DFT results

Within r2SCAN+rVV10, MoCl5 adsorbed on a full inhibitor layer of octylphosphonic acid (bound by OctPO3H2 + OH* → PC8H18O3* + H2O; 4.1 per nm²), less one molecule per cell, on amorphous SiO₂ with 4.1×10¹⁴ OH/cm² (lateral cell area: 1.45 nm²) (remark: one patch of a glass that a learned potential made; the reference layer relaxed to a lower form; the slab has a lower form) is found to have a smallest separation between an Cl atom of the molecule and an H atom of an inhibitor of 2.70 Å, an elevation of the precursor's Mo above the highest non-hydrogen atom of the undisturbed layer of -0.7 Å and a net charge of the adsorbed molecule by Bader charge analysis of -0.01 e.

Within r2SCAN+rVV10, MoO2Cl2 adsorbed on a full inhibitor layer of (dimethylamino)trimethylsilane (bound by SiMe3(NMe2) + H* → SiC3H9* + C2H7N; 2.3 per nm²) on hydroxylated rutile SnO2(110), with 4.7 terminal OH and 4.7 bridging OH per nm² (1.29 nm² cell) (remark: sensitive to the slab's thickness) is found to have a smallest separation between an Mo atom of the molecule and an H atom of an inhibitor of 2.99 Å, an elevation of the precursor's Mo above the highest non-hydrogen atom of the undisturbed layer of 1.6 Å and a net charge of the adsorbed molecule by Bader charge analysis of -0.02 e.

The reaction O-H* + Hf(NO3)4 → O-Hf(NO3)3* + HNO3 at a full inhibitor layer of (dimethylamino)trimethylsilane (bound by SiMe3(NMe2) + H* → SiC3H9* + C2H7N; 2.5 per nm²) on amorphous HfO₂ with 6.7×10¹⁴ OH/cm² (lateral cell area: 1.19 nm²) was studied in rev-vdW-DF2//r2SCAN+rVV10 (remark: not checked against measurements; from a constrained structure, not a true saddle; one patch of a glass that a learned potential made), where its ETS relative to the separated reactants equals 0.68 eV, its transition-state energy relative to the adsorbed state equals 1.24 eV and its ETS(inhibited) − ETS(uninhibited), each at its best site equals 1.82 eV.

Within r2SCAN+rVV10, the reaction MoCp2H2 → C10H11Mo* + H* (by C-H scission; MoCp2H2 = bis(cyclopentadienyl)dihydridomolybdenum) at a full inhibitor layer of butanethiol (bound by BuSH → C4H9S* + ½ H2; 6.1 per nm²), less one molecule per cell, on bare W(110) (1.48 nm² cell) (remark: an unconfirmed saddle; the inhibitors move aside, over an unknown barrier; the reference layer relaxed to a lower form) is found to have a partial charge of the reacting C atom at the transition state from Bader analysis of -0.48 e and a partial charge of the reacting H atom at the transition state from Bader analysis of -0.07 e.

Within optB88-vdW//r2SCAN+rVV10, the reaction Ru(EtCp)2 → Ru(EtCp)* + EtCp* (Ru(EtCp)2 = bis(ethylcyclopentadienyl)ruthenium) on bare Cu(110) slab (lateral cell area: 1.08 nm²) (remark: not checked against measurements) is found to have a ΔE_rxn (separated reactants → adsorbed products) of -1.73 eV.

The reaction Si-H* + MoF6 → Si-F* + MoHF5 on β-Si₃N₄(0001) surface terminated with 6.0 Si-H and 6.0 NH groups per nm² (lateral cell area: 1.50 nm²) was studied in HSE06-D3(BJ)//r2SCAN+rVV10 (remark: r2SCAN+rVV10 missed its lab check on barriers), where its ETS relative to the separated reactants equals 0.39 eV.

The reaction Hf(NMe2)4 → C8H23HfN4* + H* (by C-H scission; Hf(NMe2)4 = tetrakis(dimethylamido)hafnium) at a full inhibitor layer of phenol (bound by phenol → C6H5O* + ½ H2; 2.5 per nm²), less one molecule per cell, on bare Ru(0001) slab (lateral cell area: 1.57 nm²) was studied in optB88-vdW//r2SCAN+rVV10 (remark: not checked against measurements), where its ΔE_rxn (separated reactants → adsorbed products) equals -1.05 eV.

Within rev-vdW-DF2//r2SCAN+rVV10, the reaction C8H11O3Si* + H2 → C8H12O3Si + H* at a full inhibitor layer of trimethoxy(phenyl)silane (bound by SiPh(OMe)3 + H* → SiC8H11O2* + CH4O; 1.8 per nm²) on amorphous Al2O3 with 7.2 OH per nm² (1.11 nm² cell) (remark: r2SCAN+rVV10 missed its lab check on layers' densities and losses; one patch of a glass that a learned potential made; other bonds change too; the slab has a lower form) is found to have a ΔE_rxn (separated reactants → adsorbed products) of 1.28 eV, a net reaction energy with reactants and products at infinite separation of 2.89 eV and a by-product desorption energy of 1.61 eV.

The reaction O-[C6H11]* + Hf(NMe2)4 → O-Hf(NMe2)3* + [C6H11]NMe2 (Hf(NMe2)4 = tetrakis(dimethylamido)hafnium) at a full inhibitor layer of 3-hexyne (bound by hexyne + H* → C6H11*; 3.1 per nm²) on TiN(111) capped by 1 ML O in the next-layer N positions, with one in three O bearing H (lateral cell area: 1.62 nm²) was studied in optB88-vdW//r2SCAN+rVV10 (remark: not checked against measurements; from a constrained structure, not a true saddle; other bonds change too), where its ETS relative to the separated reactants equals 5.31 eV and its transition-state energy relative to the adsorbed state equals 6.21 eV.

Within transition-state theory on r2SCAN+rVV10, the reaction Ru(cymene)* + H2 → RuH(cymene)* + H* (with that H on an atom that held the fragment) on amorphous MoO3 with 4.1 OH per nm² (a model of molybdenum's native oxide), carrying the product of Ru(cymene)(chd) → Ru(cymene)* + chd (1.46 nm² cell, gas at 10 Pa) (remark: not checked against measurements; a lower path may exist; from a constrained structure, not a true saddle; includes a rearrangement of the surface; one patch of a glass that a learned potential made; the precursor's own reaction is doubtful; with estimated vibrations) is found to have an Arrhenius activation energy of the reaction from the adsorbed state at 250 °C of 0.31 eV, a log10 of the prefactor of the reaction from the adsorbed state in s⁻¹ at 250 °C of 14.2, a common logarithm of the forward reaction rate coefficient (per second, from the adsorbed state) at 250 °C of 11.2 and a log10 of forward reaction events per site per second at 250 °C, disregarding the reverse reaction of 2.2.

Within optB88-vdW//r2SCAN+rVV10, the reaction MoO2Cl2 → MoO2Cl* + Cl* on bare NiSi(010), in the setting Pnma, whose b is the shortest axis (1.13 nm² cell) (remark: r2SCAN+rVV10 missed its lab check on barriers; a higher saddle may lie on the way; its electronic state is in doubt; the path was followed in a higher electronic state; the saddle may be that of another motion; the slab has a lower form) is found to have an ETS relative to the separated reactants of -1.83 eV.

Within rev-vdW-DF2//r2SCAN+rVV10, the reaction O-H* + Ru(EtCp)2 → O-Ru(EtCp)* + EtCpH (Ru(EtCp)2 = bis(ethylcyclopentadienyl)ruthenium) at a full inhibitor layer of pyridine (bound by pyridine → pyridine*; 1.9 per nm²) on disordered RuO₂ on Ru(0001) with an OH density of 3.8 nm⁻² (ruthenium native-oxide model) (lateral cell area: 1.57 nm²) (remark: not checked against measurements; an unconfirmed saddle; its electronic state is in doubt; one patch of a glass that a learned potential made; the reference layer relaxed to a lower form) is found to have an ETS relative to the separated reactants of 0.90 eV, a transition-state energy relative to the adsorbed state of 1.84 eV and an ETS(inhibited) − ETS(uninhibited), each at its best site of 0.44 eV.

The reaction O-H* + Ru(EtCp)2 → O-Ru(EtCp)* + EtCpH (Ru(EtCp)2 = bis(ethylcyclopentadienyl)ruthenium) at a full inhibitor layer of (dimethylamino)trimethylsilane (bound by SiMe3(NMe2) + H* → SiC3H9* + C2H7N; 2.5 per nm²), less one molecule per cell, on NH₂/OH/NH-terminated amorphous Si₂N₂O (1.7, 3.4 and 3.4 groups/nm², respectively) (lateral cell area: 1.18 nm²) was studied in rev-vdW-DF2//r2SCAN+rVV10 (remark: not checked against measurements; its edge-sharing tetrahedra may be unusually reactive; one patch of a glass that a learned potential made; the slab has a lower form), where its ETS relative to the separated reactants equals 2.04 eV, its transition-state energy relative to the adsorbed state equals 2.68 eV, its ETS(inhibited) − ETS(uninhibited), each at its best site equals 0.86 eV, its ΔE_rxn (separated reactants → adsorbed products) equals 1.56 eV and its net reaction energy with reactants and products at infinite separation equals 2.11 eV.

Within r2SCAN+rVV10, the reaction CoCp2 → C10H9Co* + H* (by C-H scission; CoCp2 = bis(cyclopentadienyl)cobalt) at a full inhibitor layer of butanethiol (bound by BuSH → C4H9S* + ½ H2; 6.1 per nm²) on bare Co(0001) slab (lateral cell area: 1.47 nm²) (remark: not checked against measurements; a surface atom is drawn up, over an unknown barrier; from a constrained structure, not a true saddle; its electronic state is in doubt) is found to have an ETS relative to the separated reactants of 5.23 eV, a transition-state energy relative to the adsorbed state of 5.58 eV and an ETS(inhibited) − ETS(uninhibited), each at its best site of 6.23 eV.

Within optB88-vdW//r2SCAN+rVV10, the reaction MoCl5 → MoCl4* + Cl* at a full inhibitor layer of aniline (bound by aniline → C6H6N* + H*; 3.6 per nm²) on bare CoSi2(111), ending in a Si-Co-Si trilayer (1.10 nm² cell) (remark: not checked against measurements) is found to have a ΔE_rxn (separated reactants → adsorbed products) of -1.66 eV.

The reaction O-H* + Mo(cht)(CO)3 → O-Mo(CO)3(cht·H)* (Mo(cht)(CO)3 = tricarbonyl(cycloheptatriene)molybdenum) on m-ZrO₂(1̄11) hydroxylated with 4.5 bridging OH nm⁻² (lateral cell area: 1.33 nm²) was studied in rev-vdW-DF2//r2SCAN+rVV10 (remark: r2SCAN+rVV10 missed its lab check on barriers; a lower, reacted state exists; includes a rearrangement of the surface), where its transition-state energy relative to the adsorbed state equals 0.67 eV.